Simulation summary

Q: What does r2SCAN give for CaPd2Zn10 in Fmmm?
A: The density of electronic states at ε_F is 0.35 per eV per atom.

Q: What does r2SCAN give for hexagonal ScCo6Ge4 in P-6m2, #187?
A: The density of electronic states at ε_F is 0.58 per eV per atom.

Task: estimate the r2SCAN+rVV10 result for CrMo2Te6 in C2/m.
Answer: density of electronic states at ε_F 0.31 per eV per atom

Task: estimate the r2SCAN result for Pd3Pt4Zn in C2/m.
Answer: density of electronic states at ε_F 1.19 per eV per atom